Calculations on a surface Ru atom (bonded to H and 9 Ru; level with the adsorbate-free surface's top heavy atom; one of 2 alike) beside the adsorbed product of the step C5H5* → C5H4* + H* (earlier: Cp is adsorbed alone) on clean Ru(0001) (coverage = 0.99/nm2) with r²SCAN ΔSCF on r²SCAN+rVV10 geometries (remark: its lab check passed, but had no case like this; the product may have lower forms) yield a Ru 3d5/2 binding energy (referenced to the Fermi level, calibrated to one measured line) of 279.70 eV, a Ru 3d5/2 BE shift from the substrate signal of -0.30 eV, an initial-state component of the Ru 3d5/2 binding energy shift with respect to the substrate line of -0.22 eV and a Ru 3d5/2 XPS shift due to final-state effects, measured from the substrate's own peak of -0.08 eV.

With ωB97X-D3(BJ), we obtain for gaseous HfO⁻ (doublet, anion of: hafnium monoxide) a hafnium–oxygen distance of 1.783 angstrom.

Calculations on (Ca, Hf)-codoped w-AlN with Ca on 8.33% and Hf on 8.33% of cation sites ((0001) film, +1% biaxial strain, one Al₄₀Ca₄Hf₄N₄₈ SQS) with r2SCAN (remark: not checked against measurements) yield a static k value perpendicular to the c-axis at fixed strain of 8.91 and a static relative permittivity ε_r along c at constant strain of 11.28.

Calculations on an isolated K⁰–Zr⁰ atom pair (lowest-energy electronic solution found) with scalar-relativistic r²SCAN yield an energy of the HOMO with the atoms 0.25 Å apart of -3.66 eV, an energy of the HOMO with the atoms 0.3 Å apart of -3.81 eV, an energy of the HOMO with the atoms 0.35 Å apart of -4.70 eV, an energy of the HOMO with the atoms 0.4 Å apart of -3.14 eV, an energy of the HOMO with the atoms 0.45 Å apart of -3.08 eV and an energy of the HOMO with the atoms 0.5 Å apart of -3.30 eV.